La3Y5S8 (space group R-3m), neutral S-site vacancy (V_{S}) (next to 2 La and 4 Y), 32-atom cell, chemical potentials of the pure elements by r²SCAN -> defect formation enthalpy ΔHf 4.72 eV
YbPdZn, thin (001)-oriented layer, about 8 Å thick, with cerium in place of the outermost ytterbium by GGA-PBEsol -> spin polarisation of the electronic states near the Fermi level 56.93 %, maximum site-projected spin moment 0.919 μB
VPd5 (space group Cmmm) by r²SCAN -> net spin moment 0.24 μB/atom
BSi2P (space group I-42d) by HSE -> Hill-averaged shear modulus GH 106.3 GPa, E_VRH 250.2 GPa, c11 238.7 GPa, c12 74.97 GPa, c13 73.83 GPa, c33 236.6 GPa
silver aluminum sulfide(100) (space group Pna21), 9.9 Å thick layer by OFR2 -> conduction band minimum below the vacuum level 3.92 eV
CuHgF5 (space group P-1) by HSE (remark: doubtful) -> calculated largest gap near EF 2.305 eV
Tl2MnSnCl6 (space group R-3) by GGA-PBEsol (remark: not the ground state) -> net spin moment 0.50 μB/atom
Mg6In2Ga (space group P-62m), neutral Mg-site vacancy (V_{Mg}) (13-fold site), 27-atom cell, chemical potentials of the pure elements by r²SCAN (remark: doubtful) -> defect formation enthalpy ΔHf 0.76 eV
YCd2BiO6 (space group R3), neutral O interstitial, 30-atom cell, from the pure elements by r²SCAN -> defect formation enthalpy ΔHf 1.35 eV
FeB-type titanium monoboride, Se-for-B substitution (Se_{B}), 1/16 substitution by PET-MAD-S 1.6 (machine-learned potential) -> energy of substitution 1.14 eV
Zn3Se2Te(100) (space group I-4m2), 4.1 Å thick layer by HSE -> calculated electronic band gap 2.95 eV
Sc2CS (space group R-3m), neutral Sc-site vacancy (V_{Sc}), calculated in a cell of 28 atoms by r²SCAN -> average outward relaxation of the first-neighbor shell around the defect 0.100 Å, displacement d_max of the most displaced host atom 0.172 Å
LaIrSbO (space group P4/nmm), (100) surface, 8.4 Å film by vdW-DF-C09 -> near-Fermi-level density of states (DOS, window half-width ≈ 0.2 eV) 0.240 states/eV per atom
CaPt3B (space group P-6m2), N-for-B substitution (N_{B}), 1/6 substitution by GGA-PBEsol -> energy of substitution 4.36 eV
CsYbCoS3 (space group Cmcm), neutral S-site vacancy (V_{S}) (next to 2 Co), calculated in a cell of 36 atoms by r²SCAN (remark: 4f moments left out) -> near-Fermi-level density of states (DOS, window half-width ≈ 0.4 eV) 0.393 states/eV per atom, spin polarisation of the electronic states near the Fermi level 8.57 %, total magnetization of the cell 14.13 μB, maximum site-projected spin moment 2.129 μB
InSiS3, neutral antisite Si on the In sublattice (Si_{In}) in a sheet, calculated in a cell of 30 atoms by r²SCAN (remark: doubtful) -> E_vac − E_VBM 4.96 eV
TaNb3C2N2 (space group P-6m2), neutral Nb-site vacancy (V_{Nb}) (next to 6 N), calculated in a cell of 32 atoms by r²SCAN -> near-Fermi-level density of states (DOS, window half-width ≈ 0.4 eV) 0.369 states/eV per atom
Cd2ZnSeSTe (space group Cm) by MACE-MPA-0 (machine-learned potential) -> mean atomic volume 28.8 Å^3/atom
MgCdSSe (space group P3m1), neutral interstitial H atom (H_{i}), 48-atom cell, chemical potentials of the pure elements by GGA-PBEsol -> defect formation enthalpy ΔHf 1.80 eV
FeIr2Pd(11-20) (space group R-3m), 6.7 Å thick layer by HSE -> calculated electronic band gap 0.00 eV
cadmium telluride(001) (space group P42/mnm), 11.5 Å thick layer by HSE12+SOC -> calculated lowest direct bandgap 2.195 eV; vs measured: bulk CdTe (F-43m): band gap 1.56 eV (bulk)
In3Al2P2N2As (space group Pm) by BEEF-vdW (remark: doubtful: it includes the strain energy of another functional's geometry) -> ΔHf -0.17 eV per atom
In3AlGa3P2As5 (space group Cm) by r²SCAN+D3(BJ)-ATM -> electron effective mass m* 0.07 m_e
MnFe4Ni15 (space group P4/mmm) by HSE -> ΔHf -0.26 eV per atom
MgCu5(10-10) (space group R32), 5.2 Å thick layer by HSE (remark: doubtful: it includes the strain energy of another functional's geometry) -> surface energy per unit area 1.35 J m⁻²
A15 V3Au (space group Pm-3n), Hf-for-vanadium substitution (Hf_{V}), 1/24 substitution by r²SCAN (remark: doubtful) -> energy of substitution -0.89 eV
Rb2Li2PbO4(010) (space group C2/m), 6.9 Å thick layer by DFT-LDA -> E_vac − E_VBM 4.31 eV
Ag5Cu3 (space group I4mm) by WC -> near-Fermi-level density of states (DOS, window half-width ≈ 0.2 eV) 0.252 states/eV per atom
MgNi4P2 (space group P42/mnm), Cd substituting for Mg, 1 in 4 by DFT-LDA -> near-Fermi-level density of states (DOS, window half-width ≈ 0.4 eV) 0.533 states/eV per atom
Zn14FeS6Se9 (space group P1) by r²SCAN -> calculated largest gap near EF 0.798 eV, calculated energy of the lowest unoccupied state relative to the highest occupied state 0.798 eV
ZnCd3Hg6S4Te6 (space group Pm) by r²SCAN -> D_calc 6.766 g cm⁻³, mean nearest-neighbour (NN) spacing 2.644 Å, a-axis lattice constant 7.679 Å, lattice constant b 4.428 Å, lattice parameter c 18.23 Å, β (conventional cell) 98.13 degrees
Ga2PBi (space group I-42d), neutral antisite P on the Bi sublattice (P_{Bi}), calculated in a cell of 32 atoms by GGA-PBEsol -> calculated energy of the lowest unoccupied state relative to the highest occupied state 0.000 eV